Task: estimate the r2SCAN result for CuHf2Si6 (Cmmm).
Answer: net spin moment 0.00 μ_B/atom

Q: What does r2SCAN give for ZnCu3Ni2 (P4mm) (remark: the magnetic order is undecided)?
A: The net spin moment is 0.00 μ_B/atom.

Q: What does r2SCAN give for AuCu6Rh (Cmmm)?
A: The net spin moment is 0.00 μ_B/atom.

Q: What does r2SCAN give for Y2TlF7 (Pmmn)?
A: The net spin moment is 0.00 μ_B/atom.

Q: What does r2SCAN give for linzhiite (iron disilicide) (remark: the magnetic order is undecided)?
A: The net spin moment is 0.05 μ_B/atom.

Q: What does PBE give for Gd3Sc3Pd2Ag (P-62m)?
A: The net spin moment is 2.53 μ_B/atom.

Task: estimate the r2SCAN result for ordered Mg0.75Zn0.25O (Pm-3m).
Answer: net spin moment 0.00 μ_B/atom

Q: What does r2SCAN+rVV10 give for LiTh2Te3 (P-3m1)?
A: The net spin moment is 0.00 μ_B/atom.

Task: estimate the r2SCAN result for Li5AlO4 (Pbca).
Answer: net spin moment 0.00 μ_B/atom

Task: estimate the r2SCAN+rVV10 result for half-Heusler BiAuCa.
Answer: net spin moment 0.00 μ_B/atom

Task: estimate the PBEsol result for Th2ZrIr3Sn3 (Amm2).
Answer: net spin moment 0.00 μ_B/atom

Task: estimate the r2SCAN result for CdSb2S4 (C2/m).
Answer: net spin moment 0.00 μ_B/atom

Q: What does r2SCAN give for CdPdEu (Pnma)?
A: The net spin moment is 2.36 μ_B/atom.

Task: estimate the r2SCAN result for GaPbBaF7 (C2/m).
Answer: net spin moment 0.00 μ_B/atom

Task: estimate the r2SCAN result for RaSrO2 (P4/nmm).
Answer: net spin moment 0.00 μ_B/atom

Task: estimate the r2SCAN+rVV10 result for Ce2Th3N6H2 (R-3m).
Answer: net spin moment 0.00 μ_B/atom

Q: What does r2SCAN give for LaIr2Si2 (I4/mmm)?
A: The net spin moment is 0.00 μ_B/atom.

Q: What does r2SCAN+rVV10 give for Be3BaO4 (P-62c)?
A: The net spin moment is 0.00 μ_B/atom.

Q: What does r2SCAN+rVV10 give for InSr2N (Pm)?
A: The net spin moment is 0.06 μ_B/atom.

Task: estimate the r2SCAN result for TaBiAg2O6 (R3).
Answer: net spin moment 0.00 μ_B/atom

Task: estimate the r2SCAN result for Zn4Cu5Ni2 (I4/mmm).
Answer: net spin moment 0.00 μ_B/atom

Task: estimate the r2SCAN+rVV10 result for BiCa2I (P6_3/mmc).
Answer: net spin moment 0.00 μ_B/atom

Task: estimate the r2SCAN+rVV10 result for CuBa2O2I (I4/mmm).
Answer: net spin moment 0.00 μ_B/atom

Task: estimate the r2SCAN result for YTiO3I (C2/m).
Answer: net spin moment 0.00 μ_B/atom